First-principles data

β-Si3N4(0001) (6.0 NH2/nm², 6.0 NH/nm²), C atom (in C8H21N3Ta; bonded to N and 3 C) of the adsorbed product of the step N-Ta(NtBu)(NEt2)2* + NH3 → N-Ta(NtBu)(NH2)(NEt2)* + HNEt2 (earlier: Ta(NtBu)(NEt2)3 binds at N-H and loses NEt2 as HNEt2), adsorption density 0.67 nm⁻² | PBEsol ΔSCF on r2SCAN+rVV10 geometries (remark: its lab check passed, but had no case like this; the product may have lower forms) | core-level C 1s binding energy (from the vacuum level of the adsorbate-free surface, calibrated to one measured line): 290.26 eV
clean AlN(10-10) slab, C atom (in C4H10Al; bonded to 2 H, C and Al, and to Al of the surface) of reacted AlEt3 (split into C4H10Al (on Al and N) and C2H5 (on Al)), adsorption density 1.08 nm⁻² | HSE06 ΔSCF on r2SCAN+rVV10 geometries (remark: its lab check passed, but had no case like this; other products may be lower) | core-level C 1s binding energy (from the vacuum level of the adsorbate-free surface, calibrated to one measured line): 289.19 eV
non-crystalline Al2O3 carrying 7.2 OH per nm² of surface, C atom (bonded to 3 H and C; one of 9 alike) of intact adsorbed Ta(NtBu)(NEt2)3, adsorption density 0.45 nm⁻² | PBEsol ΔSCF on r2SCAN+rVV10 geometries (remark: its lab check passed, but had no case like this; one small patch, and a learned potential made the glass; the surface is metastable, as it has a lower form; at best metastable, as a reacted form is lower) | core-level C 1s binding energy (from the vacuum level of the adsorbate-free surface, calibrated to one measured line): 289.46 eV
fluorinated wurtzite ZnO(10-10) with 11.9 F per nm², C atom (bonded to 3 H and C) of intact adsorbed EtSH, adsorption density 0.75 nm⁻² | r2SCAN ΔSCF on r2SCAN+rVV10 geometries (remark: its lab check passed, but had no case like this; the surface is metastable, as it has a lower form; a bond of the surface opens) | core-level C 1s binding energy (from the vacuum level of the adsorbate-free surface, calibrated to one measured line): 291.42 eV
OH-covered β-Ga2O3(010) (terminal hydroxyl density 5.8 nm⁻², bridging hydroxyl density 5.8 nm⁻²), C atom (in C8H24N4Ta; bonded to 3 H and N; one of 8 alike) of the adsorbed product of the step O-H* + Ta(NMe2)5 → O-Ta(NMe2)4* + HNMe2, adsorption density 0.73 nm⁻² | PBEsol ΔSCF on r2SCAN+rVV10 geometries (remark: its lab check passed, but had no case like this; the product may have lower forms) | core-level C 1s binding energy (from the vacuum level of the adsorbate-free surface, calibrated to one measured line): 290.13 eV
clean (110) face of TiO2 in the rutile structure, C atom (in C6H14N; bonded to 3 H and C; one of 4 alike) of the adsorbed product of the step SiH3(NiPr2) → SiH3* + NiPr2*, adsorption density 0.87 nm⁻² | PBEsol ΔSCF on r2SCAN+rVV10 geometries (remark: its lab check passed, but had no case like this; the product may have lower forms) | core-level C 1s binding energy (from the vacuum level of the adsorbate-free surface, calibrated to one measured line): 289.92 eV
bare, unpassivated (-111) surface of the monoclinic polymorph of HfO2, C atom (bonded to H and 2 C; one of 4 alike) of intact adsorbed MgCp2, adsorption density 0.76 nm⁻² | r2SCAN ΔSCF on r2SCAN+rVV10 geometries (remark: its lab check passed, but had no case like this; partly dissociated, with a bond stretched by over 18%) | core-level C 1s binding energy (from the vacuum level of the adsorbate-free surface, calibrated to one measured line): 289.16 eV
clean TiN(100) slab, C atom (in C2H5; bonded to 3 H and C; one of 2 alike) of the adsorbed product of the step ZnEt* → Zn* + Et* (earlier: ZnEt2 dissociates at its bond to Et), adsorption density 0.86 nm⁻² | r2SCAN ΔSCF on r2SCAN+rVV10 geometries (remark: its lab check passed, but had no case like this; the product may have lower forms) | core-level C 1s binding energy (from the Fermi level, calibrated to one measured line): 285.06 eV
bare (001) surface of C54-TiSi2, C atom (bonded to 3 H and N; C-N 1.45 Å; one of 4 alike) of intact adsorbed Sn(NMe2)4, adsorption density 0.64 nm⁻² | RPBE ΔSCF on r2SCAN+rVV10 geometries (remark: its lab check passed, but had no case like this; the thin slab distorts; the surface is metastable, as it has a lower form; partly dissociated, with a bond stretched by over 18%; at best metastable, as a reacted form is lower; the hole is probably overscreened in this small cell; a charge-transfer final state, so the main line may lie higher) | core-level C 1s binding energy (from the Fermi level, calibrated to one measured line): 285.81 eV
surface-hydroxylated bixbyite-structured In2O3(111) bearing 3.4 bridge-bonded OH per nm², C atom (in C5H5Mg; bonded to H, 2 C and Mg; one of 5 alike) of the adsorbed product of the step O-H* + MgCp2 → O-Mg(C5H5)* + CpH, adsorption density 0.56 nm⁻² | HSE06 ΔSCF on r2SCAN+rVV10 geometries (remark: its lab check passed, but had no case like this; the product may have lower forms) | core-level C 1s binding energy (from the vacuum level of the adsorbate-free surface, calibrated to one measured line): 288.58 eV
NH2-, OH- and NH-terminated amorphous Si2N2O (1.7, 3.4 and 3.4 per nm², respectively), C atom (bonded to O and 2 C, and to N of the surface) of intact adsorbed hexafluoroacetylacetone (enol), adsorption density 0.85 nm⁻² | r2SCAN ΔSCF on r2SCAN+rVV10 geometries (remark: its lab check passed, but had no case like this; one small patch, and a learned potential made the glass; the surface is metastable, as it has a lower form; at best metastable, as a reacted form is lower) | core-level C 1s binding energy (from the vacuum level of the adsorbate-free surface, calibrated to one measured line): 293.56 eV
SiO2 (amorphous, dried, strained and exposed Si, free OH: 1.4/nm²), C atom (bonded to 3 H and N; one of 8 alike) of intact adsorbed Sn(NMe2)4, adsorption density 0.69 nm⁻² | HSE06 ΔSCF on r2SCAN+rVV10 geometries (remark: its lab check passed, but had no case like this; one small patch, and a learned potential made the glass; the surface is metastable, as it has a lower form) | core-level C 1s binding energy (from the vacuum level of the adsorbate-free surface, calibrated to one measured line): 291.74 eV
hydroxyl-covered hexagonal La2O3(0001) bearing 10.0 OH groups per square nanometer, C atom (in C6H18N3Ta; bonded to 3 H and N; one of 6 alike) of the adsorbed product of the step O-H* + O-Ta(NMe2)4* → (O)2Ta(NMe2)3* + HNMe2 (earlier: Ta(NMe2)5 binds at O-H and loses NMe2 as HNMe2), adsorption density 0.83 nm⁻² | HSE06 ΔSCF on r2SCAN+rVV10 geometries (remark: its lab check passed, but had no case like this; one of several forms of this termination; the surface is metastable, as it has a lower form; the product may have lower forms; a little less sure, as it converged slowly) | core-level C 1s binding energy (from the vacuum level of the adsorbate-free surface, calibrated to one measured line): 289.10 eV
clean Ir(111) surface, C atom (bonded to 3 H and C; one of 4 alike) of intact adsorbed SiH2(NEt2)2, adsorption density 0.63 nm⁻² | PBEsol ΔSCF on r2SCAN+rVV10 geometries (remark: its lab check passed, but had no case like this; at best metastable, as a reacted form is lower) | core-level C 1s binding energy (from the Fermi level, calibrated to one measured line): 284.10 eV
hydroxylated monoclinic ZrO2(-111) surface (4.5 bridging OH/nm²), C atom (bonded to 2 O and C) of intact adsorbed tBuCOOH, adsorption density 0.75 nm⁻² | HSE06 ΔSCF on r2SCAN+rVV10 geometries (remark: its lab check passed, but had no case like this; at best metastable, as a reacted form is lower; less sure, as electrons probably drifted into a level that the hole pulls down) | core-level C 1s binding energy (from the vacuum level of the adsorbate-free surface, calibrated to one measured line): 294.12 eV
p(2×1)-O/Mo(110) (0.5 ML, threefold hollow), C atom (bonded to 3 H and N; one of 2 alike) of intact adsorbed SiH3(NMe2), adsorption density 0.89 nm⁻² | r2SCAN ΔSCF on r2SCAN+rVV10 geometries (remark: its lab check passed, but had no case like this; at best metastable, as a reacted form is lower; the hole is probably overscreened in this small cell) | core-level C 1s binding energy (from the Fermi level, calibrated to one measured line): 285.73 eV
clean Cu(100) surface, C atom (bonded to H, 2 C and Hf; one of 5 alike) of intact adsorbed HfCp(NMe2)3, adsorption density 0.99 nm⁻² | PBEsol ΔSCF on r2SCAN+rVV10 geometries (remark: its lab check passed, but had no case like this; the hole is probably overscreened in this small cell; a charge-transfer final state, so the main line may lie higher) | core-level C 1s binding energy (from the Fermi level, calibrated to one measured line): 285.45 eV
clean Co(0001) surface, C atom (bonded to 2 H, C and Al; C-C 1.53 Å, C-Al 1.98 Å) of intact adsorbed AlEt3, adsorption density 1.19 nm⁻² | PBEsol ΔSCF on r2SCAN+rVV10 geometries (remark: its lab check passed, but had no case like this; partly dissociated, with a bond stretched by over 18%; at best metastable, as a reacted form is lower) | core-level C 1s binding energy (from the Fermi level, calibrated to one measured line): 283.46 eV
clean W(110) surface, C atom (bonded to H, 2 C and Zr, and to W of the surface; one of 2 alike) of intact adsorbed ZrCp(NMe2)3, adsorption density 0.88 nm⁻² | r2SCAN ΔSCF on r2SCAN+rVV10 geometries (remark: its lab check passed, but had no case like this; partly dissociated, with a bond stretched by over 18%) | core-level C 1s binding energy (from the Fermi level, calibrated to one measured line): 284.15 eV
Ru(0001), with a full layer of H in fcc hollows, C atom (in a molecule with no bond to the surface; bonded to 2 H, C and Ga; one of 3 alike) of intact adsorbed GaEt3, coverage 0.99 per nm² | RPBE ΔSCF on r2SCAN+rVV10 geometries (remark: its lab check passed, but had no case like this) | core-level C 1s binding energy (from the Fermi level, calibrated to one measured line): 283.15 eV
bare a-InGaZnO4, C atom (in C2H6N; bonded to 3 H and N; C-N 1.48 Å; one of 2 alike) of the adsorbed product of the step Hf(NMe2)3* → Hf(NMe2)2* + NMe2* (earlier: Hf(NMe2)4 dissociates at its bond to NMe2), adsorption density 0.86 nm⁻² | HSE06 ΔSCF on r2SCAN+rVV10 geometries (remark: its lab check passed, but had no case like this; one small patch, and a learned potential made the glass; the product may have lower forms) | core-level C 1s binding energy (from the vacuum level of the adsorbate-free surface, calibrated to one measured line): 291.65 eV
clean Rh(111) surface, C atom (in a molecule with no bond to the surface; bonded to H, N and 2 C; one of 2 alike) of intact adsorbed SiH3(NiPr2), adsorption density 1.01 nm⁻² | RPBE ΔSCF on r2SCAN+rVV10 geometries (remark: its lab check passed, but had no case like this; at best metastable, as a reacted form is lower) | core-level C 1s binding energy (from the Fermi level, calibrated to one measured line): 285.04 eV